DFT results

* monoclinic Fe1 H6 U1 (C2/m): r2SCAN meta-GGA magnetisation μ0M 0.40 T